Simulation summary

- bare Mo(110) versus amorphous Ta2O5 with 4.7 OH per nm², initial uptake of MoCl5 after the inhibitor pyridine (100 Pa; a full layer wherever it stays), precursor at 10 Pa: transition-state theory on optB88-vdW//r2SCAN+rVV10 (no better than guessing on published processes) (remark: r2SCAN+rVV10 missed its lab check on sticking probabilities; first steps on ideal surfaces, not a film's selectivity; one patch of a glass that a learned potential made; the slab has a lower form; this approach missed its lab check on selectivity; uptake on Mo(110) may be too high; uptake on Ta2O5 may be too high) decadic logarithm of the uptake rate ratio r(Mo(110))/r(Ta2O5) at 250 °C 0.0